Computed values

cubic perovskite RbMgF3 was studied in DFT-r2SCAN, where its volume equals 13.4 Å³/atom. Within r2SCAN+rVV10, RbCuTe (space group P63/mmc) is found to have a bulk modulus of 34 GPa. Within DFT-r2SCAN, BaCoN (space group Pnma) is found to have a volume of 20.7 Å³/atom. Ag8Ru8O27 (space group P1) was studied in DFT-r2SCAN, where its formation energy equals -0.74 eV/atom. Within r2SCAN+U, Cu2MgMn2O6 (space group C2/m) is found to have a density of 4.70 g/cm³ and an energy above competing phases of 57 meV/atom. Within r2SCAN+rVV10, KCuHfTe3 (space group Cmcm) is found to have a volume of 28.6 Å³/atom. Ba3Cd2As2S2 (space group R-3m) was studied in r2SCAN+rVV10, where its volume equals 29.6 Å³/atom. Within r2SCAN+U+rVV10, CoTa2F12·2H2O (space group P-1) is found to have a formation energy of -2.65 eV/atom.